Calculations on amorphous Nd2O3 on Si with r2SCAN (remark: a learned potential made the glass; this method failed its lab check) yield an insulator density of 6.466 g/cm3 and an optical dielectric constant of the insulator of 4.085. Calculations on amorphous Zr0.6Sc0.4O1.8 on InAs with r2SCAN (remark: a learned potential made the glass; this method failed its lab check) yield an insulator density of 4.486 g/cm3 and an optical dielectric constant of the insulator of 4.206. Calculations on Ga2AsP covered by a-Hf0.6Ta0.4O2.2 with r2SCAN (remark: a learned potential made the glass; this method failed its lab check) yield an insulator density of 7.970 g/cm3 and an optical dielectric constant of the insulator of 3.970. Calculations on 4H-SiC covered by a-Hf0.8Al0.2O1.63N0.18 with r2SCAN (remark: a learned potential made the glass) yield an insulator density of 8.053 g/cm3 and an optical dielectric constant of the insulator of 4.076. Calculations on 4H-SiC covered by a-Ho0.7Ga0.3O1.5 with r2SCAN (remark: a learned potential made the glass) yield an insulator density of 7.505 g/cm3 and an optical dielectric constant of the insulator of 3.637. Calculations on amorphous Ba0.5Zn0.5O0.73N0.18 on GaN with r2SCAN (remark: a learned potential made the glass) yield an insulator density of 5.147 g/cm3 and an optical dielectric constant of the insulator of 3.991. With r2SCAN, we obtain for 3C-SiC covered by a-Si0.8Sr0.2O1.8 (remark: a learned potential made the glass; this method failed its lab check) an insulator density of 2.600 g/cm3 and an optical dielectric constant of the insulator of 2.250. With r2SCAN, we obtain for GaN covered by a-Hf0.6Be0.4O1.6 (remark: a learned potential made the glass) an insulator density of 7.482 g/cm3 and an optical dielectric constant of the insulator of 3.760. With r2SCAN, we obtain for 4H-SiC covered by a-AlNdO3 (remark: a learned potential made the glass) an insulator density of 5.131 g/cm3 and an optical dielectric constant of the insulator of 3.406. Calculations on amorphous Sc2Zr2O7 on monolayer WSe2 with r2SCAN (remark: a learned potential made the glass; this method failed its lab check) yield an insulator density of 4.495 g/cm3 and an optical dielectric constant of the insulator of 4.318. With r2SCAN, we obtain for AlGaAs2 covered by a-Y2O3 (remark: a learned potential made the glass; this method failed its lab check) an insulator density of 4.997 g/cm3 and an optical dielectric constant of the insulator of 3.810. With r2SCAN, we obtain for GaN covered by a-Ge0.7Er0.3O1.85 (remark: a learned potential made the glass) an insulator density of 5.213 g/cm3 and an optical dielectric constant of the insulator of 3.009.